{"compound": "180-degree domain wall lying in (010) in ferroelectric Pca21 ZrO₂", "system": "with the tetragonal pattern reversed and the polar layers in register, which is locally Pbca", "method": "r²SCAN+rVV10", "remark": "not checked against measurements", "barrier for rigid one-step wall motion, O staying in its cation tetrahedron [mJ/m²]": 487.0, "threshold electric field for barrierless motion of the entire domain wall at 0 K (O stays in its cation tetrahedron) [MV/cm]": 26, "polarisation change across the wall, with oxygen remaining in its cation tetrahedron [μC/cm²]": 107.4, "interfacial expansion normal to the DW [pm]": -3}
{"compound": "180-degree domain wall lying in (010) in ferroelectric Pca21 HfO₂", "system": "local Pbca wall (tetragonal reversed, polar layers in register), a/b strain 0%/-3%", "method": "DFT (PBEsol)", "remark": "not checked against measurements", "barrier for rigid one-step wall motion, O staying in its cation tetrahedron [mJ/m²]": 595.5, "polarisation change across the wall, with oxygen remaining in its cation tetrahedron [μC/cm²]": 119.1}